Computed values

[DFT (PBEsol)] PbMgSeS [P1, No. 1] (remark: doubtful: it relaxed to a cell whose proportions differ from the given one's by over 8%): hole effective mass (harmonic mean over directions) = 0.623 m_0, polycrystalline shear modulus in the Voigt-Reuss-Hill approximation = 12.72 GPa, E_VRH = 32.86 GPa, Poisson's ratio (Hill) = 0.292, speed of sound (longitudinal, polycrystalline) = 2.755 km/s
[r2SCAN+D4] In2Sr2O5 [I-42m, No. 121]: hole effective mass (harmonic mean over directions) = 1.927 m_0
[AM05] Rb2H2S [C2/c, No. 15] (remark: doubtful): hole effective mass (harmonic mean over directions) = 3.123 m_0
[DFT-LDA] PbCdSr4P2As2 [Pm, No. 6] (remark: doubtful: the gap is so narrow that the bands may be inverted): hole effective mass (harmonic mean over directions) = 0.251 m_0
[r2SCAN meta-GGA] La4Se5S [P-1]: hole effective mass (harmonic mean over directions) = 1.100 m_0, polycrystalline shear modulus in the Voigt-Reuss-Hill approximation = 18.68 GPa, E_VRH = 48.55 GPa, Poisson's ratio (Hill) = 0.300, speed of sound (longitudinal, polycrystalline) = 3.693 km/s
[DFT (PBEsol)] cubic antiperovskite Rb3OBr: hole effective mass (harmonic mean over directions) = 0.865 m_0, polycrystalline shear modulus in the Voigt-Reuss-Hill approximation = 11.26 GPa, E_VRH = 28.15 GPa, elastic stiffness coefficient c11 = 42.42 GPa, elastic stiffness coefficient c12 = 6.91 GPa
[r2SCAN+rVV10] NaKCs2OAt2 [Immm, No. 71] (remark: doubtful): hole effective mass (harmonic mean over directions) = 2.536 m_0
[rVV10] PbSn5O8 [P-1, No. 2]: hole effective mass (harmonic mean over directions) = 0.945 m_0, polycrystalline shear modulus in the Voigt-Reuss-Hill approximation = 24.93 GPa, E_VRH = 61.12 GPa, highest zone-center phonon frequency of the computed cell = 621.3 cm⁻¹, ΔH_mix relative to Sn3O4 (P21/c) and Pb3O4 (P21/c) = 87.31 meV atom⁻¹, Poisson's ratio (Hill) = 0.226
[DFT (PBEsol)] ordered Ba0.25Sr0.75S [Cmmm, No. 65]: hole effective mass (harmonic mean over directions) = 0.515 m_0, polycrystalline shear modulus in the Voigt-Reuss-Hill approximation = 31.73 GPa, E_VRH = 78.89 GPa, Poisson's ratio (Hill) = 0.243, speed of sound (longitudinal, polycrystalline) = 4.877 km/s, S-wave velocity of the polycrystalline material = 2.840 km/s
[r2SCAN+SOC] SnThTl2S4 [P2/m, No. 10] (remark: doubtful): hole effective mass (harmonic mean over directions) = 0.316 m_0
[DFT (PBEsol)] Al2Ga2B2Sb3P3 [C2, No. 5] (remark: doubtful: the gap is so narrow that the bands may be inverted): hole effective mass (harmonic mean over directions) = 0.215 m_0
[r2SCAN meta-GGA] Ca6HfS8 [Fm-3m]: hole effective mass (harmonic mean over directions) = 0.671 m_0
[SCAN] AlLaSb2S6 [R3m, No. 160]: hole effective mass (harmonic mean over directions) = 2.102 m_0
[MS1] GaAlS2Te [Cc, No. 9] (remark: doubtful): hole effective mass (harmonic mean over directions) = 1.930 m_0
[r2SCAN meta-GGA] MgAu2SiS4 [Pmn2_1, No. 31] (remark: doubtful): hole effective mass (harmonic mean over directions) = 0.692 m_0
[PBEsol+D3(BJ)] Li2HgSiS2Se2 [C2]: hole effective mass (harmonic mean over directions) = 1.287 m_0